First-principles data

r²SCAN on HSE06 geometries run on m-HfO2, magnesium at the hafnium position paired with tungsten at the hafnium position (Mg_Hf–W_Hf), charge -1, spin 1/2, about C1 symmetry, nucleus: Hf with 7 O at 2.04 to 2.23 Å, 3.42 Å from the atom with the most spin (remark: hardly checked against measurements for such a metal; the isotropic part lacks core polarization) finished: ¹⁷⁷Hf isotropic hyperfine parameter a_iso = 22.7 MHz, axial part (A∥ − A_iso)/2 of the ¹⁷⁷Hf hyperfine tensor = 0.75 MHz
r²SCAN run on zincblende ZnS, hydrogen interstitial (H_i), charge +1, C3v symmetry, local vibrational mode: the highest of 4 found about its light atoms, mainly a stretch of S-H finished: change in harmonic wavenumber upon deuteration at the defect's H site = -747.5 cm-1, harmonic H/D frequency ratio with the defect's H replaced by D = 1.394, vibrational isotope shift Δν in the harmonic approximation with one S lying 1.34 Å from the defect's H changed from ³²S to ³⁴S = -2.2 cm-1